First-principles data

According to r²SCAN, Zn5AuNi4 [P4/mmm, #123] has a wavelength of the reflectance dip of 420 nm and a reflectivity at the dip of 37 %.
According to r²SCAN, AuRhTi2 [P4/mmm, #123] has a wavelength of the reflectance dip of 390 nm and a reflectivity at the dip of 49 %.